Relaxed structures from a DFT study of P on Te's site next to P on Te's site in CdTe (F-43m)

They can include metastable forms, forms that only their symmetry keeps from distorting, and reference structures, such as a clean host or a free molecule. Many lattices were held, and may come from another functional. Learned potentials proposed many of the starting structures, and made any amorphous part.

A supercell with the defect (32 Cd, 2 P and 30 Te atoms, charge +1, net moment 1 μB), relaxed in r2SCAN:
64
Lattice="0 0 13.1147 0 13.1149 0 -13.1149 0 0" pbc="T T T"
Cd -9.864 9.835 0.016
Cd -9.803 3.237 0.073
Cd -3.377 3.319 0.293
Te -4.982 1.365 1.576
Te -4.952 8.247 1.607
Te -1.598 11.462 1.599
Te -11.589 1.765 1.701
Te -8.107 4.873 1.656
Te -11.451 8.157 1.707
Te -8.281 11.482 1.668
P -2.502 4.337 2.525
Cd -6.267 3.319 3.181
Cd -9.835 0.169 3.277
Cd -9.838 6.397 3.273
Cd -3.279 6.779 3.276
Cd -13.098 9.901 3.284
Cd -6.575 9.896 3.27
Cd -3.277 13.018 3.28
Cd -0.277 3.305 3.386
P -4.035 4.335 4.059
Te -8.227 8.166 4.847
Te -8.077 1.774 4.857
Te -11.555 4.878 4.912
Te -11.386 11.488 4.89
Te -1.567 1.356 4.99
Te -1.605 8.252 4.951
Te -4.957 11.462 4.96
Cd -3.172 3.303 6.281
Cd -9.868 3.239 6.488
Cd -9.816 9.841 6.542
Cd -6.569 0.08 6.559
Cd -13.089 6.58 6.583
Cd -3.272 9.901 6.574
Cd -13.012 12.972 6.661
Cd -6.931 6.896 6.92
Te -4.856 1.765 8.085
Te -1.645 4.878 8.117
Te -11.454 1.627 8.218
Te -8.215 4.833 8.229
Te -11.456 8.216 8.217
Te -4.849 8.156 8.22
Te -8.17 11.482 8.176
Te -1.667 11.488 8.287
Cd -3.28 0.169 9.837
Cd -0.069 3.24 9.804
Cd -3.284 6.397 9.834
Cd -9.838 6.534 9.833
Cd -6.541 9.834 9.807
Cd -9.835 13.081 9.837
Cd -6.485 3.238 9.87
Cd -0.015 9.841 9.858
Te -1.71 8.165 11.446
Te -4.89 11.481 11.391
Te -8.209 1.626 11.463
Te -11.443 4.834 11.456
Te -8.214 8.216 11.458
Te -11.496 11.482 11.503
Te -1.701 1.776 11.595
Te -4.901 4.873 11.566
Cd -12.752 6.895 12.742
Cd -6.656 12.969 13.016
Cd 0.001 0.08 13.102
Cd -6.591 6.575 13.081
Cd -3.288 9.896 13.097

A supercell with the defect (32 Cd, 2 P and 30 Te atoms, charge +1, net moment 1 μB), relaxed in HSE06:
64
Lattice="0 0 13.1147 0 13.1149 0 -13.1149 0 0" pbc="T T T"
Cd -9.854 9.848 0.011
Cd -9.804 3.241 0.072
Cd -3.381 3.308 0.273
Te -4.98 1.37 1.578
Te -4.943 8.238 1.614
Te -1.6 11.464 1.601
Te -11.58 1.757 1.699
Te -8.113 4.88 1.657
Te -11.444 8.171 1.7
Te -8.269 11.482 1.668
P -2.505 4.297 2.527
Cd -6.288 3.306 3.176
Cd -9.836 0.153 3.278
Cd -9.838 6.412 3.274
Cd -3.279 6.746 3.276
Cd -13.106 9.894 3.282
Cd -6.568 9.89 3.272
Cd -3.277 13.019 3.28
Cd -0.26 3.293 3.391
P -4.035 4.296 4.054
Te -8.087 1.764 4.861
Te -11.551 4.884 4.909
Te -8.232 8.178 4.855
Te -1.613 8.242 4.943
Te -11.399 11.486 4.89
Te -1.57 1.361 4.988
Te -4.955 11.463 4.958
Cd -3.169 3.293 6.298
Cd -9.867 3.244 6.488
Cd -9.825 9.852 6.546
Cd -6.566 0.076 6.56
Cd -13.092 6.579 6.58
Cd -3.274 9.893 6.566
Cd -13.017 12.982 6.656
Cd -6.934 6.905 6.926
Te -4.859 1.757 8.094
Te -1.649 4.884 8.121
Te -11.457 1.634 8.215
Te -8.218 4.84 8.23
Te -11.458 8.215 8.214
Te -4.856 8.171 8.227
Te -8.174 11.487 8.178
Te -1.667 11.485 8.273
Cd -3.278 0.153 9.837
Cd -0.07 3.244 9.805
Cd -3.283 6.412 9.834
Cd -9.837 6.542 9.834
Cd -6.546 9.847 9.818
Cd -0.011 9.852 9.848
Cd -9.836 13.093 9.836
Cd -6.485 3.242 9.869
Te -1.702 8.178 11.441
Te -4.889 11.481 11.402
Te -8.208 1.632 11.465
Te -11.442 4.84 11.453
Te -8.211 8.216 11.461
Te -11.494 11.487 11.498
Te -1.697 1.766 11.586
Te -4.899 4.88 11.56
Cd -12.746 6.905 12.738
Cd -6.651 12.98 13.021
Cd -13.113 0.077 13.105
Cd -6.586 6.575 13.086
Cd -3.285 9.89 13.104

A supercell with the defect (32 Cd, 2 P and 30 Te atoms, charge +1, net moment 1 μB), relaxed in PBEsol:
64
Lattice="0 0 13.1147 0 13.1149 0 -13.1149 0 0" pbc="T T T"
Cd -9.848 9.853 0.004
Cd -9.807 3.25 0.073
Cd -3.373 3.298 0.282
Te -4.972 1.364 1.586
Te -4.937 8.225 1.621
Te -1.599 11.458 1.598
Te -11.577 1.749 1.697
Te -8.107 4.872 1.665
Te -11.432 8.183 1.695
Te -8.262 11.482 1.666
P -2.493 4.287 2.523
Cd -6.277 3.298 3.184
Cd -9.835 0.147 3.277
Cd -9.841 6.412 3.272
Cd -3.279 6.714 3.277
Cd -13.108 9.887 3.282
Cd -6.568 9.881 3.27
Cd -3.278 12.998 3.28
Cd -0.263 3.279 3.386
P -4.036 4.286 4.065
Te -8.087 1.761 4.861
Te -11.554 4.878 4.906
Te -8.252 8.194 4.857
Te -1.618 8.232 4.939
Te -11.407 11.49 4.89
Te -1.575 1.349 4.981
Te -4.959 11.458 4.959
Cd -3.17 3.278 6.293
Cd -9.863 3.253 6.489
Cd -6.569 0.074 6.56
Cd -13.097 6.574 6.576
Cd -9.836 9.862 6.553
Cd -3.275 9.887 6.564
Cd -13.015 12.992 6.658
Cd -6.965 6.946 6.948
Te -4.859 1.751 8.096
Te -1.652 4.877 8.118
Te -11.456 1.641 8.216
Te -8.22 4.848 8.235
Te -11.462 8.213 8.211
Te -4.862 8.182 8.24
Te -8.178 11.491 8.183
Te -1.667 11.489 8.265
Cd -3.28 0.146 9.837
Cd -0.068 3.253 9.809
Cd -3.286 6.411 9.832
Cd -9.838 6.549 9.834
Cd -6.554 9.853 9.823
Cd -0.004 9.861 9.837
Cd -9.835 13.103 9.838
Cd -6.484 3.251 9.866
Te -1.701 8.193 11.421
Te -4.891 11.481 11.41
Te -8.205 1.64 11.466
Te -11.438 4.848 11.452
Te -8.206 8.213 11.466
Te -11.49 11.491 11.495
Te -1.697 1.762 11.585
Te -4.892 4.872 11.566
Cd -12.724 6.945 12.708
Cd -6.651 12.988 13.021
Cd -13.113 0.074 13.102
Cd -6.582 6.568 13.09
Cd -3.288 9.88 13.104

A supercell with the defect (32 Cd, 2 P and 30 Te atoms, charge +1, net moment 1 μB), relaxed in RPBE:
64
Lattice="0 0 13.1147 0 13.1149 0 -13.1149 0 0" pbc="T T T"
Cd -9.888 9.806 0.031
Cd -9.798 3.221 0.076
Cd -3.361 3.352 0.303
Te -4.986 1.383 1.573
Te -8.105 4.868 1.65
Te -4.969 8.262 1.589
Te -1.6 11.476 1.6
Te -11.604 1.776 1.705
Te -11.477 8.131 1.726
Te -8.301 11.481 1.668
P -2.49 4.394 2.521
Cd -6.256 3.353 3.197
Cd -9.835 0.194 3.275
Cd -9.839 6.38 3.27
Cd -3.279 6.839 3.275
Cd -13.095 9.919 3.286
Cd -6.576 9.911 3.267
Cd -3.276 13.045 3.281
Cd -0.279 3.334 3.376
P -4.036 4.394 4.067
Te -8.064 1.789 4.849
Te -8.209 8.145 4.826
Te -11.554 4.876 4.922
Te -11.366 11.491 4.889
Te -1.56 1.372 4.996
Te -1.59 8.273 4.966
Te -4.956 11.476 4.958
Cd -3.181 3.333 6.277
Cd -9.868 3.227 6.489
Cd -9.797 9.815 6.53
Cd -6.576 0.083 6.562
Cd -13.079 6.589 6.593
Cd -3.27 9.918 6.577
Cd -13.008 12.958 6.665
Cd -6.875 6.824 6.856
Te -4.852 1.778 8.069
Te -1.636 4.876 8.117
Te -11.449 1.617 8.223
Te -8.206 4.813 8.225
Te -4.831 8.131 8.194
Te -11.446 8.218 8.227
Te -8.163 11.47 8.169
Te -1.668 11.49 8.307
Cd -3.282 0.193 9.837
Cd -0.068 3.229 9.804
Cd -3.288 6.38 9.833
Cd -9.839 6.512 9.833
Cd -6.527 9.806 9.782
Cd -9.835 13.056 9.837
Cd -6.481 3.223 9.875
Cd -0.028 9.815 9.877
Te -8.225 8.221 11.446
Te -4.89 11.481 11.37
Te -8.211 1.613 11.461
Te -11.448 4.814 11.466
Te -1.731 8.144 11.465
Te -11.503 11.47 11.509
Te -1.709 1.791 11.608
Te -4.907 4.868 11.569
Cd -12.816 6.823 12.798
Cd -6.656 12.952 13.016
Cd -13.112 0.083 13.095
Cd -6.607 6.58 13.066
Cd -3.292 9.91 13.097
